First-principles data

AcLaTl2Te3Se (C2/m) (+1% biaxial strain in the (001) plane) was studied in DFT-r2SCAN, where its conduction-band effective mass equals 0.80 m_e.
Within DFT-r2SCAN, SnLi2Te3 (Cm, no. 8) (Cm ordering) is found to have a reciprocal of the direction-averaged inverse hole effective mass of 0.522 m_e and an energy relative to the ordered Imm2 structure of 80.00 meV atom⁻¹.
Within RPA@r2SCAN, NaSbTe2 (R3m) (remark: doubtful: it includes the strain energy of another functional's geometry) is found to have a formation enthalpy of -0.50 eV atom⁻¹.
YGeTaO6 (P42nm, no. 102) was studied in DFT-PBEsol (remark: without LO-TO splitting), where its highest optical phonon frequency at Γ equals 811 cm-1.
Nb2CO2 (R-3m) was studied in BEEF-vdW (remark: doubtful: it includes the strain energy of another functional's geometry), where its formation enthalpy equals -1.67 eV atom⁻¹.
Within revPBE0, HRhS2 (Pmn21, no. 31) is found to have an optical absorption threshold at 10 per micron of 2.525 eV, a power reflection coefficient at 589 nm of 32.27 %, a refractive index n (λ = 589 nm) of 3.630, a k at 589 nm of 0.000, a refractive index n (λ = 193 nm) of 1.852 and a k at 193 nm of 1.523.
Within SevenNet-0 (machine-learned potential), copper(I) hexafluoroantimonate (P-3m1, no. 164) is found to have a formation enthalpy of -1.90 eV atom⁻¹.
ordered Ir3Sn0.5Ge0.5 (P4/nbm, no. 125) was studied in SevenNet-l3i5 (machine-learned potential), where its polycrystalline transverse sound velocity equals 1.560 km s⁻¹ and its Debye temperature (elastic) equals 212.8 K.